27R-SiC, +1.2% biaxial strain in the (0001) plane by MACE-MPA-0 (machine-learned potential) -> strain energy per atom 5.390 meV/atom, mean biaxial stress (tension positive) 6.688 GPa